DFT results

At the HSE06 level, a sheet of BAs (P63/mmc) (2 layers) shows a calculated energy band gap of 0.6 eV. Measurements on bulk BAs (F-43m) find a band gap of 1.8 eV (approximate value).
According to PBEsol, W$_2$MoSi$_6$ (Fmmm, #69) has a bulk elastic modulus of 229 GPa.
At the r²SCAN level, F$_\text{O}$ (site 2 of 6) in Hf$_3$ZrO$_8$ (Pmm2, #25) (1-in-16 replacement) (remark: doubtful) shows a total spin moment m$_s$ of the cell of 0.000 μB and a largest atomic spin magnetic moment of 0.000 μB.
According to PBE, B4 ZnO (10-10) (d$_{slab}$ = 11.4 Å) has a γ$_{surf}$ of 0.8 J/m2.
At the PBEsol level, MgO (Fm-3m, #225) shows a unit cell dimension a of 4.210 Å. In experiments on MgO (Fm-3m), a = 4.212 Å (powder, 298 K, fine-grained sample, X-ray camera).
According to PBEsol+D3, CaGa$_2$Si$_2$ (I4/mmm, #139) has a DOS within ~0.4 eV of E$_F$ of 0.339 states/eV per atom.
According to PBE, Cu$_\text{Ni}$ in layered perovskite K$_2$NiF$_4$ (1-in-4 replacement) has a total spin moment m$_s$ of the cell of 1.001 μB and a largest atomic spin magnetic moment of 1.590 μB.
According to MACE-MPA-0 (machine-learned potential), YScO$_3$ (R3c, #161) has a formation enthalpy of -3.7 eV atom⁻¹.